Calculated properties

Mg₄Ir₇Si₆ (#229) / r²SCAN / CIE 1976 lightness: 70 / CIELAB a* (+ red, − green): 2 / CIELAB yellow-blue coordinate b*: 1 / C*ab: 2